* 4H-SiC, Rh in an interstitial position (Rh_{i}), net spin 1 μB at charge 0 and 0 μB at charge -1: HSE06 hybrid DFT (remark: such values missed their lab check) PL band width W(0 K) for electron capture by the 0 state 0.28 eV